Simulation summary

Crystal; Case; Method; Remark; Result
gaseous Ge(hmds)2; name: bis(bis(trimethylsilyl)amido)germanium; ωB97M-V//ωB97X-D3(BJ); -; "N 2p share of the orbital emptied by vertical ionization 45 %; Ge 4p share of the orbital emptied by vertical ionization 19 %; Ge 4s share of the orbital emptied by vertical ionization 18 %; C 2p share of the orbital emptied by vertical ionization 8 %; root-mean-square radius of the orbital emptied by vertical ionization 2.3 Å"
gaseous GeCl2(NEt2); name: dichloro(diethylamido)germanium; ωB97M-V//ωB97X-D3(BJ); spin-contaminated; "N 2p share of the orbital emptied by vertical ionization 51 %; Cl 3p share of the orbital emptied by vertical ionization 12 %; Ge 4s share of the orbital emptied by vertical ionization 12 %; Ge 4p share of the orbital emptied by vertical ionization 10 %; C 2p share of the orbital emptied by vertical ionization 8 %; H 1s share of the orbital emptied by vertical ionization 5 %"
gaseous LaH(NEtMe)2; name: bis(ethylmethylamido)hydridolanthanum; ωB97M-V//ωB97X-D3(BJ); -; "N 2p share of the orbital emptied by vertical ionization 71 %; H 1s share of the orbital emptied by vertical ionization 13 %; La 5d share of the orbital emptied by vertical ionization 7 %; C 2p share of the orbital emptied by vertical ionization 5 %; root-mean-square radius of the orbital emptied by vertical ionization 1.8 Å"